rupture of the Si–N bond of Si(NH2)2(OH)-N(SiH3)2 (a molecular model of silicon nitride) by the OH⁻ anion together with the N(CH3)4⁺ cation in water, associative alternative to the most favorable pathway found, 1 M etchant as a preformed complex, 3 added explicit waters by LC-ωPBE-D3(BJ)/SMD//B3LYP-D4 (remark: this method missed its lab check; ωB97M-V's Si-N barriers are far below those from measured etch rates) => largest free energy barrier at 25 °C measured from the reactants or any preceding minimum 76.3 kJ/mol
aqueous oxidation of the Si-Si bond of Si(OH)3-SiH2PH2 (a cluster model of phosphorus-doped silicon) by H2O2, 3 additional explicit waters, etchant concentration 1 mol L⁻¹, via a stepwise oxidation mechanism, not the lowest route located by ωB97M-V/SMD//B3LYP-D4 (remark: this method missed its lab check) => largest free energy barrier at 25 °C measured from the reactants or any preceding minimum 108.3 kJ/mol
Si–Ge bond cleavage in SiH2(GeH3)-GeH3 (a cluster model of SiGe) by F⁻ in aqueous solution, 1 M etchant, no further explicit water, associative path by LC-ωPBE-D3(BJ)/SMD//B3LYP-D4 (remark: this method missed its lab check; rough, as its top isn't a saddle; with so few waters the barrier may be far off; ωB97M-V's barriers for Ge and SiGe are far above those from measured etch rates) => largest free energy barrier at 25 °C measured from the reactants or any preceding minimum 38.3 kJ/mol, log10 of the pseudo-first-order Eyring rate constant per bond in s⁻¹ at 25 °C and 1 mol/L etchant 6.1
hydrolysis of the Mo–O bond in the MoO3 cluster model MoO2(OH)-OMoO2OH by H2O in aqueous solution, +2 explicit H2O, pure H2O, hydrolysis by ωB97M-V/C-PCM//B3LYP-D4 (remark: this method missed its lab check; the metal has fewer neighbors than in many solids, so may react far more easily than its film; the metal may hold too few waters; ωB97M-V's barriers on metals are below measured ones; forms with a further bridge, which can be much lower, were left out) => largest free energy barrier at 25 °C measured from the reactants or any preceding minimum 39.5 kJ/mol, common logarithm of the transition-state theory (TST) rate per bond per second in pure water at 25 °C 5.9
the aqueous cleavage of the Si-P bond of SiH2(OH)-PH2 (a cluster model of phosphorus-doped silicon) by HF2⁻ with NH4⁺, 3 further explicit waters, etchant at 1 mol/L, its parts already together, associative path by r²SCAN-D4/SMD//B3LYP-D4 (remark: this method missed its lab check) => largest free energy barrier at 25 °C measured from the reactants or any preceding minimum 52.7 kJ/mol, log10 of the per-bond transition state theory rate in s⁻¹ at 25 °C with 1 M preformed etchant complex 3.6
aqueous Ti-O scission with H2O2 as the etching species (no O-O cleavage, Ti(OH)3-OTi(OH)3 cluster for TiO2), +3 explicit H₂O, c(etchant) = 1 mol/L, metal first coordinates the entering group, alternative to the most favorable path found by ωB97M-V/C-PCM//B3LYP-D4 (remark: this method missed its lab check; the metal has fewer neighbors than in many solids, so may react far more easily than its film; the metal may hold too few waters; ωB97M-V's barriers on metals are below measured ones; forms with a further bridge, which can be much lower, were left out) => largest free energy barrier at 25 °C measured from the reactants or any preceding minimum 51.6 kJ/mol
hydrolysis of the Ta–O bond in the Ta2O5 cluster model TaO(OH)2-OTaO(OH)2 by H2O in aqueous solution, +6 explicit H2O, pure H2O, hydrolysis by PBE0-D3(BJ)/SMD//B3LYP-D4 (remark: this method missed its lab check; the metal has fewer neighbors than in many solids, so may react far more easily than its film; the metal may hold too few waters; ωB97M-V's barriers on metals are below measured ones; forms with a further bridge, which can be much lower, were left out) => largest free energy barrier at 25 °C measured from the reactants or any preceding minimum 62.6 kJ/mol, common logarithm of the transition-state theory (TST) rate per bond per second in pure water at 25 °C 1.8
Ge–Ge bond scission by OH⁻ in water for the germanium model cluster Ge(GeH3)(OH)2–GeH3, +1 explicit H2O, [etchant] = 1 M, associative route by ωB97M-V/C-PCM//B3LYP-D4 (remark: this method missed its lab check; with so few waters the barrier may be far off; ωB97M-V's barriers for Ge and SiGe are far above those from measured etch rates) => largest free energy barrier at 25 °C measured from the reactants or any preceding minimum 44.8 kJ/mol, log10 of the pseudo-first-order Eyring rate constant per bond in s⁻¹ at 25 °C and 1 mol/L etchant 4.9
Ge–Ge bond scission by OH⁻ in water for the germanium model cluster Ge(GeH3)(OH)F–GeH3, 3 added explicit waters, c(etchant) = 1 mol/L, along the associative path by LC-ωPBE-D3(BJ)/SMD//B3LYP-D4 (remark: this method missed its lab check; ωB97M-V's barriers for Ge and SiGe are far above those from measured etch rates) => largest free energy barrier at 25 °C measured from the reactants or any preceding minimum 85.1 kJ/mol, log10 of the pseudo-first-order Eyring rate constant per bond in s⁻¹ at 25 °C and 1 mol/L etchant -2.1
aqueous Ti(OH)F2-OTi(OH)3 + HF2⁻ reaction (Ti–O cleavage, TiO2 cluster model), 3 additional explicit water molecules, 1 M etchant, pathway in which the metal first binds the incoming group by ωB97M-V/SMD//B3LYP-D4 (remark: this method missed its lab check; the metal has fewer neighbors than in many solids, so may react far more easily than its film; the metal may hold too few waters; ωB97M-V's barriers on metals are below measured ones; forms with a further bridge, which can be much lower, were left out) => largest free energy barrier at 25 °C measured from the reactants or any preceding minimum 65.3 kJ/mol, log10 of the pseudo-first-order Eyring rate constant per bond in s⁻¹ at 25 °C and 1 mol/L etchant 1.4
aqueous cleavage of the Si-O bond of Si(OH)2-O in the ring Si(OH)2O(SiH2O)3 (a cluster model of SiO2) by OH⁻ with N(CH3)4⁺, 3 extra explicit H2O, [preassociated etchant] = 1 M, associative mechanism by ωB97M-V/SMD//B3LYP-D4 (remark: this method missed its lab check) => largest free energy barrier at 25 °C measured from the reactants or any preceding minimum 52.8 kJ/mol, log10 of the per-bond transition state theory rate in s⁻¹ at 25 °C with 1 M preformed etchant complex 3.5
the aqueous cleavage of the Ge-O bond of Ge(OH)3-OGe(OH)3 (a cluster model of GeO2) by OH⁻, 2 further explicit waters, etchant at 1 mol/L, associative path by PBE0-D3(BJ)/SMD//B3LYP-D4 (remark: this method missed its lab check) => largest free energy barrier at 25 °C measured from the reactants or any preceding minimum 31.2 kJ/mol, log10 of the pseudo-first-order Eyring rate constant per bond in s⁻¹ at 25 °C and 1 mol/L etchant 7.3
splitting of Si(OH)3-OGe(OH)3 (model cluster for the oxide of SiGe) at its Si–O bond with H2F3⁻ as the etchant in aqueous medium, 3 added explicit waters, c(etchant) = 1 mol/L, along the associative path by PBE0-D3(BJ)/SMD//B3LYP-D4 (remark: this method missed its lab check) => largest free energy barrier at 25 °C measured from the reactants or any preceding minimum 48.1 kJ/mol, log10 of the pseudo-first-order Eyring rate constant per bond in s⁻¹ at 25 °C and 1 mol/L etchant 4.4
aqueous Si(OH)3-OSiH3 + H3PO4 reaction (Si–O cleavage, SiO2 cluster model), +1 explicit H2O, [etchant] = 1 M, associative route by r²SCAN-D4/SMD//B3LYP-D4 (remark: this method missed its lab check) => largest free energy barrier at 25 °C measured from the reactants or any preceding minimum 65.1 kJ/mol, log10 of the pseudo-first-order Eyring rate constant per bond in s⁻¹ at 25 °C and 1 mol/L etchant 1.4
reaction of HF and H3O⁺ with GeH(GeH3)2-GeH3 in water breaking the Ge-Ge bond (cluster model of Ge), +3 explicit H2O, [preassociated etchant] = 1 M, direct path, no adduct, not the lowest found by ωB97M-V/SMD//B3LYP-D4 (remark: this method missed its lab check; a structure keeps a stray imaginary mode; ωB97M-V's barriers for Ge and SiGe are far above those from measured etch rates) => largest free energy barrier at 25 °C measured from the reactants or any preceding minimum 185.6 kJ/mol
aqueous cleavage of the Si-O bond of Si(CH3)2-O in the ring Si(CH3)2O(SiH2O)3 (a cluster model of a low-k organosilicate) by water, microsolvated by 3 additional waters, in pure water, associative channel, not the lowest located by ωB97M-V/SMD//B3LYP-D4 (remark: this method missed its lab check) => largest free energy barrier at 25 °C measured from the reactants or any preceding minimum 138.6 kJ/mol
aqueous cleavage of the Ti-N bond of Ti(OH)3-NHTi(OH)3 (a cluster model of the oxidised surface of a nitride of Ti) by acetic acid, 3 additional explicit water molecules, 1 M etchant, pathway in which the metal first binds the incoming group by ωB97M-V/SMD//B3LYP-D4 (remark: this method missed its lab check; the metal has fewer neighbors than in many solids, so may react far more easily than its film; the metal may hold too few waters; ωB97M-V's barriers on metals are below measured ones; forms with a further bridge, which can be much lower, were left out) => largest free energy barrier at 25 °C measured from the reactants or any preceding minimum 25.6 kJ/mol, log10 of the pseudo-first-order Eyring rate constant per bond in s⁻¹ at 25 °C and 1 mol/L etchant 8.3
aqueous-phase reaction of HF plus H3O⁺ with the hafnium silicate model cluster Hf(OSiH3)2(OH)–OSiH3 that breaks the Hf–O bond, 3 further explicit waters, etchant at 1 mol/L, its parts already together, a second alternative to the lowest path found, a path on which the metal first binds the new group by ωB97M-V/SMD//B3LYP-D4 (remark: this method missed its lab check; the metal has fewer neighbors than in many solids, so may react far more easily than its film; the metal may hold too few waters; ωB97M-V's barriers on metals are below measured ones; forms with a further bridge, which can be much lower, were left out) => largest free energy barrier at 25 °C measured from the reactants or any preceding minimum 36.5 kJ/mol
hydrolysis of the Si–O bond in the SiO2 cluster model Si(OH)2F-OSiH3 by H2O in aqueous solution, 6 additional explicit water molecules, pure water, associative mechanism by PBE0-D3(BJ)/SMD//B3LYP-D4 (remark: this method missed its lab check) => largest free energy barrier at 25 °C measured from the reactants or any preceding minimum 48.2 kJ/mol, common logarithm of the transition-state theory (TST) rate per bond per second in pure water at 25 °C 4.4
Si-Si scission by F⁻(aq) (Si model cluster: SiH2(SiH3)-SiH3), with 6 extra explicit water molecules and 1 M etchant, via an associative route other than the lowest route identified by ωB97M-V/SMD//B3LYP-D4 (remark: this method missed its lab check; rough, as a constrained structure stands in for a saddle) => largest free energy barrier at 25 °C measured from the reactants or any preceding minimum 103.0 kJ/mol
cleavage of the Si–C bond of Si(OH)2F–CH3, a molecular model of a low-κ organosilicate dielectric, by a pair of HF molecules in water, 3 extra explicit H2O, [preassociated etchant] = 1 M, associative mechanism by LC-ωPBE-D3(BJ)/SMD//B3LYP-D4 (remark: this method missed its lab check; B3LYP-D4 and ωB97M-V disagree, so the saddle may be misplaced) => largest free energy barrier at 25 °C measured from the reactants or any preceding minimum 144.7 kJ/mol, log10 of the per-bond transition state theory rate in s⁻¹ at 25 °C with 1 M preformed etchant complex -12.6
Ge–O bond cleavage in Ge(OH)3-OGe(OH)3 (a cluster model of GeO2) by F⁻ in aqueous solution, 4 added explicit waters, c(etchant) = 1 mol/L, along the associative path by r²SCAN-D4/SMD//B3LYP-D4 (remark: this method missed its lab check) => largest free energy barrier at 25 °C measured from the reactants or any preceding minimum 49.3 kJ/mol, log10 of the pseudo-first-order Eyring rate constant per bond in s⁻¹ at 25 °C and 1 mol/L etchant 4.2
hydrolytic Si–N scission by the acid H3O⁺(aq) in a SiF3-NHSiH3 cluster representing silicon nitride, 2 added explicit waters, c(etchant) = 1 mol/L, along the associative path by ωB97M-V/SMD//B3LYP-D4 (remark: this method missed its lab check; ωB97M-V's Si-N barriers are far below those from measured etch rates) => largest free energy barrier at 25 °C measured from the reactants or any preceding minimum 53.5 kJ/mol, log10 of the pseudo-first-order Eyring rate constant per bond in s⁻¹ at 25 °C and 1 mol/L etchant 3.4, base-10 logarithm of the second-order rate constant per bond in L/(mol·s) from the Eyring equation at 25 °C and infinite dilution 3.4
aqueous oxidation of the Si-As bond of SiH2(OH)-AsH2 (a cluster model of arsenic-doped silicon) by ClO⁻, 3 additional explicit waters, etchant concentration 1 mol L⁻¹, via a stepwise oxidation mechanism, not the lowest route located by ωB97M-V/SMD//B3LYP-D4 (remark: this method missed its lab check; only the oxidant's O transfer was searched, and its Cl transfer may be much faster) => largest free energy barrier at 25 °C measured from the reactants or any preceding minimum 49.6 kJ/mol
aqueous YCl2(H2O)-OY(OH)2(H2O) + HCl reaction (Y–O cleavage, Y2O3 cluster model), extra explicit H2O: 3, etchant: 1 M and pre-associated, path: alternative to the lowest found, first step: metal binds the incoming group by LC-ωPBE-D3(BJ)/SMD//B3LYP-D4 (remark: this method missed its lab check; the metal has fewer neighbors than in many solids, so may react far more easily than its film; the metal may hold too few waters; ωB97M-V's barriers on metals are below measured ones; forms with a further bridge, which can be much lower, were left out) => largest free energy barrier at 25 °C measured from the reactants or any preceding minimum 54.0 kJ/mol
the aqueous cleavage of the Si-H bond of Si(SiH3)2F-H (a cluster model of silicon) by water (helped by NH3), 3 further explicit waters, etchant at 1 mol/L, associative path by PBE0-D3(BJ)/SMD//B3LYP-D4 (remark: this method missed its lab check) => largest free energy barrier at 25 °C measured from the reactants or any preceding minimum 42.8 kJ/mol, log10 of the pseudo-first-order Eyring rate constant per bond in s⁻¹ at 25 °C and 1 mol/L etchant 5.3
the aqueous cleavage of the Si-O bond of Si(OH)2-O in the ring Si(OH)2O(SiH2O) (a cluster model of strained SiO2) by OH⁻ with N(CH3)4⁺, 3 further explicit waters, etchant at 1 mol/L, its parts already together, associative path by ωB97M-V/SMD//B3LYP-D4 (remark: this method missed its lab check) => largest free energy barrier at 25 °C measured from the reactants or any preceding minimum 37.3 kJ/mol, log10 of the per-bond transition state theory rate in s⁻¹ at 25 °C with 1 M preformed etchant complex 6.3
aqueous cleavage of the Ge-Ge bond of GeH-Ge at a corner of a ten-atom cage cut from germanium and capped with H, as on a (111) face (a cluster model of germanium) by HF, 3 extra explicit H2O, [etchant] = 1 M, dissociative mechanism by ωB97M-V/C-PCM//B3LYP-D4 (remark: this method missed its lab check; ωB97M-V's barriers for Ge and SiGe are far above those from measured etch rates) => largest free energy barrier at 25 °C measured from the reactants or any preceding minimum 226.4 kJ/mol, log10 of the pseudo-first-order Eyring rate constant per bond in s⁻¹ at 25 °C and 1 mol/L etchant -26.9
aqueous reaction of H3PO4 with SiF3–N(SiH3)2 (a molecular model of silicon nitride) to cleave the Si–N linkage, +1 explicit H2O, [etchant] = 1 M, associative route by LC-ωPBE-D3(BJ)/SMD//B3LYP-D4 (remark: this method missed its lab check; ωB97M-V's Si-N barriers are far below those from measured etch rates) => largest free energy barrier at 25 °C measured from the reactants or any preceding minimum 36.3 kJ/mol, log10 of the pseudo-first-order Eyring rate constant per bond in s⁻¹ at 25 °C and 1 mol/L etchant 6.4
HF cleavage of Si-C in SiF3-CF3(aq), a cluster model of a low-κ film as made or after plasma, 3 added explicit waters, c(etchant) = 1 mol/L, along the associative path by LC-ωPBE-D3(BJ)/SMD//B3LYP-D4 (remark: this method missed its lab check) => largest free energy barrier at 25 °C measured from the reactants or any preceding minimum 126.8 kJ/mol, log10 of the pseudo-first-order Eyring rate constant per bond in s⁻¹ at 25 °C and 1 mol/L etchant -9.4
water-induced splitting of the B(OH)2-OSi(OH)3 cluster (borosilicate glass model) at its B-O linkage in aqueous medium, 4 additional explicit water molecules, pure water, associative mechanism by ωB97M-V/C-PCM//B3LYP-D4 (remark: this method missed its lab check) => largest free energy barrier at 25 °C measured from the reactants or any preceding minimum 63.0 kJ/mol, common logarithm of the transition-state theory (TST) rate per bond per second in pure water at 25 °C 1.8
aqueous SiF3-OSiH3 + H3PO4 reaction (Si–O cleavage, SiO2 cluster model), with 4 extra explicit water molecules and 1 M etchant, via an associative route other than the lowest route identified by r²SCAN-D4/SMD//B3LYP-D4 (remark: this method missed its lab check) => largest free energy barrier at 25 °C measured from the reactants or any preceding minimum 42.9 kJ/mol